Calculated properties

formula & space group & method & result \\
\hline
Y$_5$Pd$_2$Ag & I4/mcm & r2SCAN meta-GGA & states at the Fermi level per eV per atom of its element (Y 4d) 1.12; states at the Fermi level per eV per atom of its element (Pd 4d) 0.13; states at the Fermi level per eV per atom of its element (Ag 4d) 0.060 \\
Rb3NaSc2Cl9 & P-3m1 & r2SCAN+rVV10 & energy of formation -2.4 eV/atom \\
LaZn$_{10}$Al$_2$ & Fmmm & r2SCAN meta-GGA & interband ε2 (3 eV) 15; interband ε2 (5 eV) 5.1 \\
CaP & P$\bar{6}$m2 & r2SCAN meta-GGA & bulk modulus 53 GPa \\
Bi2K2RbCs3 & P3m1, trigonal & r2SCAN+rVV10 & volume 51 Å³/atom \\
H$_2$TeO$_4$ & Pc & r2SCAN+rVV10 & electron mass within layers 0.56 m_e; electron density of states mass 0.58 m_e; effective density of conduction states at 300 K 1.1e+19 per cm³; distance to the next conduction band 3.55 eV; hole mass 2.6 m_e; hole mass within layers 2.3 m_e \\
Sr$_2$Zn$_2$Bi$_3$ & Cmcm & r2SCAN+rVV10 & reflectance (450 nm) 52 %; reflectance (550 nm) 50 %; reflectance (633 nm) 50 %; reflectance (650 nm) 50 % \\
SrCuAl & P4/nmm & r2SCAN meta-GGA & quadrupole coupling size (Cu) 5.27 MHz; highest NQR line (Cu) 2.63 MHz; field gradient Vzz (Al) -0.57 ×10²¹ V/m²; field gradient's asymmetry (Al) 0.00; quadrupole coupling size (Al) 2.03 MHz; highest NQR line (Al) 0.608 MHz \\
Ac$_2$BiNiO$_6$ & C2/m & r2SCAN+U & resistivity times mean free path along worst axis 128 ×10⁻¹⁶ Ω m²; spin polarisation of current 39 % \\
LaYCu2O4 & P-3m1 & r2SCAN meta-GGA & bulk modulus 116 GPa \\
C$_8$H$_{24}$AuIP$_2$ & Cmcm & r2SCAN+rVV10 & mean Bader charge (Au) 0.21 e; mean Bader charge (C) -0.58 e; mean Bader charge (P) 1.98 e; mean Bader charge (H) 0.05 e; mean Bader charge (I) -0.73 e \\
Sr(OH)I·4H$_2$O & P$\bar{1}$ & r2SCAN+rVV10 & volume 11 Å³/atom \\
C$_5$H$_7$N$_3$ & P2$_1$2$_1$2$_1$ & r2SCAN+rVV10 & hole mass (along c) 3.9 m_e; hole mass (along b) 6.7 m_e; hole mass (along a) 7.6 m_e \\
Cr$_2$(PO$_4$)(P$_2$O$_7$) & C2/c & r2SCAN+U & bulk modulus 91 GPa \\
Li3CeU3Se8 & R-3m & r2SCAN+rVV10 & energy of formation -1.6 eV/atom \\
Ag2Mn3(P2O7)2 & P-1 & r2SCAN+U & energy above hull 0.0 meV/atom; density 4.42 g/cm³ \\